Computed values

Q: What does HSE give for the F_O–Nb_Hf pair in monoclinic HfO₂ (S = 1/2 center of charge +1 and roughly C1 symmetry, on the O site coordinated by 3 Hf at 2.08 Å on average)?
A: The integrated spin density summed over all F sites is 0.03 electrons, the integrated spin density summed over all Hf sites is 0.02 electrons, the integrated spin density summed over all Nb sites is 0.79 electrons and the integrated spin density summed over all O sites is 0.16 electrons.